TiCo₂Ga deposited on 4H-SiC(000-1) | r2SCAN | interfacial energy 2.33 J m-2
V₂C deposited on AlGaSb₂(001) | r2SCAN | interfacial energy 1.17 J m-2
NbNi3 on SiGe(001) | r2SCAN | interfacial energy 0.27 J m-2
Sc₂Pt deposited on InAlAs₂(001) | r2SCAN | interfacial energy -0.26 J m-2